harmonic transition-state theory on RPBE//rev-vdW-DF2 run on H transfer from adsorbed NH3 to adsorbed acac, giving Hacac* + NH2*, on Ru(10-11), Hacac: acetylacetone (enol), acac: acetylacetonate finished: log10(kf/s⁻¹) at 200 °C, per site at unit coverages = 0.8, log10(kf/s⁻¹) at 300 °C, per site at unit coverages = 2.8, log10(kf/s⁻¹) at 400 °C, per site at unit coverages = 4.2, log₁₀(k_−1/s⁻¹), reverse step, per site with θ = 1 for each reacting adsorbate, T = 300 °C = 7.8